GGA-PBEsol gives a Ti atom occupying a Sb lattice site in rhombohedral Li1 Na1 Nb1 O6 Sb1 in R3 (on 1 of 4 sublattice sites) a theoretical largest energy gap near the Fermi level of 2.516 eV and a theoretical E_gap (HOMO-LUMO) of 0.000 eV.

PBE+D3(BJ) predicts that a freestanding sheet of rhombohedral Ga1 Sb1 Te3 in R3m (1L nanosheet) (remark: doubtful) has a density of states within about 0.2 eV of the Fermi energy of 0.269 states/eV per atom.

MACE-MPA-0 (machine-learned potential) gives a neutral missing S atom (site 5 of 8) in trigonal Mo1 Nb1 S8 W2 in P3m1 (vs. pure elements, 36 atoms/cell) (remark: doubtful: it includes the strain energy of another functional's geometry) an energy of formation of 2.43 eV.

r²SCAN predicts that bcc elemental chromium has a density of states within about 0.4 eV of the Fermi energy of 0.658 states/eV per atom.